- Ba2YAsO6 (Fm-3m): PET-OMat-S (machine-learned potential) average volume per atom 14 Å^3/atom